First-principles data

At the transition-state theory on optB88-vdW//r2SCAN+rVV10 (no better than guessing on published processes) level, the initial uptake of HfCl4 after the inhibitor 2,2,6,6-tetramethyl-3,5-heptanedione (enol) (100 Pa; a layer with a one-molecule gap in each cell wherever it stays) on clean (0001) surface of ruthenium in comparison with amorphous HfO2 bearing 6.7 OH per square nanometer (p_precursor = 10 Pa) (remark: r2SCAN+rVV10 missed its lab check on sticking probabilities; first steps on ideal surfaces, not a film's selectivity; one patch of a glass that a learned potential made; this approach missed its lab check on selectivity; uptake on Ru(0001) is rough) shows a log10(R_Ru(0001)/R_HfO2) for uptake at 150 °C of 0.0 and a log10(R_Ru(0001)/R_HfO2) for uptake at 250 °C of 0.0.